Simulation summary

Formula, Symmetry, Case, Theory, Result
V3Cr2Ru, P4/mmm, -, HSEsol, density of states within about 0.2 eV of the Fermi energy 0.551 states/eV per atom
MnCo4Ga5, "P4/mmm, tetragonal", "(110) slab, thickness t = 7.9 Å", r2SCAN meta-GGA, density of states within about 0.2 eV of the Fermi energy 0.485 states/eV per atom; spin polarization near EF -23.33 %; largest atomic spin magnetic moment 4.026 μB